DFT results

compound	symmetry	case	method	remark	result	lab value
AgHgVF6	P-31c	-	DFT-r2SCAN	-	maximum local spin moment 1.840 μ_B	-
CrNbO4	Cmmm	spins alternating (110) planes	PBEsol+U	-	maximum local spin moment 2.944 μ_B	-
rutile NiF2	P42/mnm, tetragonal	-	DFT-PBE	not the ground state	maximum local spin moment 1.717 μ_B	ordered moment = 2 μB (tetragonal, for Ni, 23 K)
CoO2	-	sheet, +3.2% uniaxial strain in its plane, at right angles to a shortest lattice vector, other dimensions held	DFT-r2SCAN	doubtful: the cells may be in different spin or electronic states, so their differences needn't come from the stated change	maximum local spin moment 0.966 μ_B	-
monoclinic V2ZnMgF10	C2, monoclinic	-	optB88-vdW	-	maximum local spin moment 1.841 μ_B	-
CdMnO2	C2/m	+1.6% uniaxial strain along [100], other dimensions held	DFT-PBE	-	maximum local spin moment 4.365 μ_B; strain-induced change in total energy 1.401 meV/atom; applied uniaxial stress (σ > 0 for tension) 2.545 GPa	-
tetragonal VHfO4	P-4m2, tetragonal	constrained to the HfSnO4 lattice	RPBE	-	maximum local spin moment 1.116 μ_B	-
monoclinic MnCaSiO5	C2/c, monoclinic	-	DFT-r2SCAN	-	maximum local spin moment 2.850 μ_B	-